optB88-vdW//rev-vdW-DF2 run on reaction AlI* → Al* + I* on Al/Ni-terminated NiAl(110) precovered with 3.2 I per nm², 0.94 nm² surface supercell (remark: this method puts whole depositions too far uphill) finished: reaction energy with each species adsorbed separately = 0.61 eV
optB88-vdW//r2SCAN+rVV10 run on clean (110) facet of Mo, reaction imidazole → C3H3N2* + H* (by C-H scission), 1.12 nm² surface unit cell (remark: not checked against measurements) finished: annealed-surface reaction energy, separated reactants to adsorbed products = -2.82 eV
ωB97M-V//r2SCAN+rVV10 with a CCSD(T) cluster correction run on H-passivated Si(110) with a single H bonded to every outermost Si atom, reaction Si-H* + SiMe3(NMe2) → Si-SiMe3* + HNMe2 (SiMe3(NMe2) = (dimethylamino)trimethylsilane), 1.25 nm² surface unit cell (remark: not checked against measurements) finished: ΔE_rxn (separated reactants → adsorbed products) = -0.03 eV, ΔE_r for non-interacting reactants going to non-interacting products = 0.33 eV, energy required to desorb the gaseous product = 0.37 eV
optB88-vdW//rev-vdW-DF2 run on CHOH_ads → HCO_ads + H_ads on aluminum-terminated Al3Ti(110) (remark: not checked against measurements) finished: reaction energy with each species adsorbed separately = -0.64 eV
RPBE//rev-vdW-DF2 run on c-[C(CH2)CHCHCHCH]* + O* → c-[C(CH)CHCHCHCH]* + OH* on Rh(111) (remark: not checked against measurements) finished: reaction energy with each species adsorbed separately = 0.88 eV
rev-vdW-DF2//r2SCAN+rVV10 run on a-Al2O3 (7.2 OH/nm²), reaction MoCl5 → MoCl4* + Cl* at a full inhibitor layer of benzotriazole (bound by benzotriazole + OH* → C6H4N3* + H2O; 3.6 per nm²), less one molecule per cell,, 1.11 nm² surface unit cell (remark: not checked against measurements; a product has no bond to the surface, and might desorb; one patch of a glass that a learned potential made; other bonds change too; the slab has a lower form) finished: ΔE_rxn (separated reactants → adsorbed products) = -1.78 eV
optB88-vdW//r2SCAN+rVV10 run on clean (0001) facet of Ru, reaction HfCp(NMe2)3 → C11H22HfN3* + H* (by C-H scission; HfCp(NMe2)3 = (cyclopentadienyl)tris(dimethylamido)hafnium) at a full inhibitor layer of hexafluoroacetylacetone (enol) (bound by Hhfac → C5HO2F6* + ½ H2; 2.5 per nm²), 1.57 nm² surface unit cell (remark: not checked against measurements; a product has no bond to the surface, and might desorb; the inhibitors move aside, over an unknown barrier) finished: ΔE_rxn (separated reactants → adsorbed products) = -1.46 eV
optB88-vdW//rev-vdW-DF2 run on reaction Mo(NH2)(Cp)* → Mo(NH2)* + (Cp)* on Mo/N-terminated β-Mo2N(001) (remark: this method puts whole depositions too far uphill) finished: reaction energy with each species adsorbed separately = 0.82 eV
rev-vdW-DF2//r2SCAN+rVV10 run on wurtzite CoO(0001) with 5.7 bridging OH per nm² (a model of cobalt's native oxide), reaction O-H* + Ru(tmm)(CO)3 → O-Ru(CO)3(tmm·H)* (Ru(tmm)(CO)3 = tricarbonyl(trimethylenemethane)ruthenium) at a full inhibitor layer of acetylacetone (enol) (bound by Hacac + OH* → C5H7O2* + H2O; 2.8 per nm²), less one molecule per cell,, 1.40 nm² cell (remark: not checked against measurements; other bonds change too; this method nearly closes the oxide's gap) finished: ΔE_rxn (separated reactants → adsorbed products) = -0.37 eV
HSE06-D3(BJ)//r2SCAN+rVV10 run on a-Ta2O5 (4.7 OH/nm²), reaction O-H* + SiMe3(NMe2) → O-SiMe3* + HNMe2 (SiMe3(NMe2) = (dimethylamino)trimethylsilane), 1.27 nm² surface unit cell (remark: not checked against measurements; one patch of a glass that a learned potential made; the slab has a lower form) finished: ΔE_rxn (separated reactants → adsorbed products) = -1.74 eV, ΔE_r for non-interacting reactants going to non-interacting products = -1.22 eV, energy required to desorb the gaseous product = 0.51 eV
RPBE//r2SCAN+rVV10 run on otherwise clean Ge(001)-(2×1) surface, reaction SiH3* → SiH2* + H* (decomposition of an adsorbed fragment; the group's H moves to a surface Ge atom that is bonded to its site, and its Si atom bonds to a surface Ge atom that is bonded to its site) at neighbouring atoms of two dimers in one row (Ge-SiH3 and Ge-H), surface cell area 2.56 nm² (remark: not checked against measurements) finished: ΔE to the best-site product found = 0.09 eV
RPBE//rev-vdW-DF2 run on dissociation of adsorbed SiHCH2CHCH2 into adsorbed SiCH2CHCH2 and H on the Co/Si-terminated CoSi(100) surface (remark: not checked against measurements) finished: reaction energy with each species adsorbed separately = 0.22 eV
HSE06-D3(BJ)//r2SCAN+rVV10 run on (10-10) surface of fluorinated wurtzite-type ZnO, 11.9 F atoms/nm², ligand transfer F* + Zn(CH3)2 → CH3* + ZnF(CH3), which hands CH3 to a top Zn atom (originally bonded to 4 F and 1 O), surface unit cell of 1.34 nm² (remark: not checked against measurements; other bonds change too; the surface is metastable, as it has a lower form) finished: energy change of reaction, separated reactants to products after desorption = 0.46 eV, reaction energy with products still adsorbed, relative to the separated reactants = -0.89 eV, ΔE_des of the gaseous product = 1.36 eV
rev-vdW-DF2//r2SCAN+rVV10 run on clean (111) facet of Cu, reaction SiMe2(nOct)(NMe2) → C12H28NSi* + H* (by C-H scission; SiMe2(nOct)(NMe2) = (dimethylamino)dimethyl(octyl)silane), 1.48 nm² surface unit cell (remark: not checked against measurements) finished: annealed-surface reaction energy, separated reactants to adsorbed products = -0.88 eV
optB88-vdW//rev-vdW-DF2 run on the reaction Hf(N(CH3)2)2(NH)* → Hf(N(CH3)2)2* + NH* on Hf/N-terminated HfN(100) (remark: this method puts whole depositions too far uphill; the program warned about an electronic state) finished: reaction energy with each species adsorbed separately = 1.44 eV
r2SCAN+rVV10 run on W(110) whose terrace holds 3.5 F atoms per nm², etch step *WF + *F → WF2(g) (the W is an adatom, and takes F from the terrace), surface unit cell of 1.13 nm² (remark: not checked against measurements; its electronic state is in doubt) finished: ΔE_rxn (to separated products) = 6.36 eV, ΔE_des of the gaseous product = 6.55 eV, desorption energy of the gaseous product from its lowest adsorbed form found = 6.61 eV
r2SCAN on r2SCAN+rVV10 geometries run on organosilicate glass (SiCOH) with one methyl group to three Si (modelled as Si30C10O55H30), reaction Si-CH3 + H2 → Si-H + CH4 of one molecule with one Si-CH3 bond, at one 1.83 Å bond picked as typical, with the attacked Si bonded to 3 O and 1 C, and the leaving C to 3 H and 1 Si at angles of 110°, 111° and 112° to the bond (remark: the same calculation in r2SCAN+rVV10 missed its lab check on reaction energies; the glass is a bond-switching model) finished: energy change on reaction (starting from the free gas and the empty glass, by-product lost to the gas phase, negative if energetically favoured) = -0.15 eV
rev-vdW-DF2 run on reaction Ti(N(CH3)2)(NH2)(Cp)* + H* → Ti(NH2)(Cp)* + HN(CH3)2* on N/Ti-terminated TiN(100) (remark: this method puts whole depositions too far uphill) finished: reaction energy with each species adsorbed separately = 0.37 eV
rev-vdW-DF2 run on the reaction HI* + O* → OH* + I* on Al/Sc-terminated Al3Sc(111) (remark: not checked against measurements) finished: reaction energy with each species adsorbed separately = -0.71 eV
optB88-vdW//rev-vdW-DF2 run on dissociation of CH3CHCH2* into CH3CHCH* and H* on N-terminated ε-TaN(10-11) (remark: not checked against measurements) finished: reaction energy with each species adsorbed separately = -0.50 eV
RPBE//r2SCAN+rVV10 run on unpassivated β-Si3N4 (10-10) surface, etch step Cl2(g) → Cl (on 1 N) + Cl (on 1 Si), with the surface's N-Si parted (Cl2 breaking its Cl-Cl bond), 1.32 nm² supercell (remark: not checked against measurements) finished: product energy minus the sum of the isolated reactant energies = -3.11 eV
RPBE//rev-vdW-DF2 run on CNH2_ad → NH2_ad + C_ad step on the Ru/Si-terminated RuSi(110) slab (CsCl-type lattice) (remark: not checked against measurements) finished: reaction energy with each species adsorbed separately = 0.54 eV
r2SCAN+rVV10//rev-vdW-DF2 run on reaction Co(Cp)* + H* → Co* + CpH* on Al/Co-terminated CoAl(110) (remark: this method puts whole depositions too far uphill; the energy of spin polarization is rev-vdW-DF2's; the program warned about an electronic state; the slab's lower magnetic state isn't used) finished: reaction energy with each species adsorbed separately = 0.94 eV
RPBE//r2SCAN+rVV10 run on OH-terminated α-cristobalite SiO2(101), 4.9 single SiOH/nm², reaction O-Zr(C5H5)(NMe2)2* + H → O-Zr(C5H5)(NMe2)* + HNMe2 (ligand's removal by a hydrogen atom; following O-H* + ZrCp(NMe2)3 → O-Zr(C5H5)(NMe2)2* + HNMe2; the grafted Zr is bonded to one O of the surface), surface cell area 1.63 nm² (remark: not checked against measurements; other bonds change too) finished: energy change on going from the separated reactants to the separated products = -1.21 eV, energy change from separated reactants to products still adsorbed on the surface = -1.41 eV, energy of desorption of the gaseous product = 0.20 eV
ωB97M-V//r2SCAN+rVV10 run on H-covered GaN(0001), strained by −1.5% in its plane, reaction H* + H* → H2(g) (recombinative desorption) at two neighbouring top atoms (Ga-H and Ga-H), 0.75 ML H coverage, 1.02 nm² surface cell (remark: not checked against measurements) finished: reaction energy with products at infinite separation = 2.72 eV, energy of reaction to the adsorbed products (desorption not included) = 2.46 eV, energy of desorption of the gaseous product = 0.26 eV
rev-vdW-DF2//r2SCAN+rVV10 run on bare a-InGaZnO4, etch step *Zn + *OH + HBr(g) → *Zn-Br + H2O(g) (HBr turning OH into H2O, with its Br going to Zn; once the site has reacted with 1 HBr), surface unit cell of 1.16 nm² (remark: not checked against measurements; one patch of a glass that a learned potential made) finished: energy change of reaction, separated reactants to products after desorption = 0.42 eV
RPBE//rev-vdW-DF2 run on the reaction CH3C(CH3)N* → CH3C(CH2)N* + H* on Si-terminated Mo3Si(110) (remark: not checked against measurements) finished: reaction energy with each species adsorbed separately = 0.58 eV
optB88-vdW//rev-vdW-DF2 run on surface reaction Zn(C2H5)(hfac)(ads) → Zn(C2H5)(ads) + hfac(ads) on Ir(111), hfac: hexafluoroacetylacetonate (remark: this method puts whole depositions too far uphill) finished: reaction energy with each species adsorbed separately = 0.28 eV
RPBE//r2SCAN+rVV10 run on clean (111) facet of Pt, reaction butanal → C4H7O* + H* (by C-H scission), 1.07 nm² surface unit cell (remark: not checked against measurements; its electronic state is in doubt) finished: ΔE_rxn (separated reactants → adsorbed products) = -0.34 eV
r2SCAN+rVV10 run on hydroxylated monoclinic ZrO2(-111), with 4.5 bridging OH per nm², reaction O-[C4H12NSi]* + Hf(NMe2)4 → O-Hf(NMe2)3* + [C4H12NSi]NMe2* (Hf(NMe2)4 = tetrakis(dimethylamido)hafnium) at a full inhibitor layer of bis(dimethylamino)dimethylsilane (bound by SiMe2(NMe2)2 + H* → SiC4H12N* + C2H7N; 2.3 per nm²), less one molecule per cell,, 1.33 nm² cell (remark: not checked against measurements) finished: ΔE_rxn (separated reactants → adsorbed products) = 0.37 eV
optB88-vdW//rev-vdW-DF2 run on reaction Ru(chd)(CO)* → Ru(chd)* + CO* on Al-terminated RuAl(100), chd: 1,3-cyclohexadiene (remark: this method puts whole depositions too far uphill) finished: reaction energy with each species adsorbed separately = 1.08 eV
optB88-vdW//r2SCAN+rVV10 run on pristine NiSi(010) in the Pnma setting, where b is the smallest lattice parameter, reaction RuO4 → RuO3* + O*, 1.13 nm² surface unit cell (remark: not checked against measurements; a structure isn't fully relaxed; other bonds change too; the slab has a lower form) finished: annealed-surface reaction energy, separated reactants to adsorbed products = -8.39 eV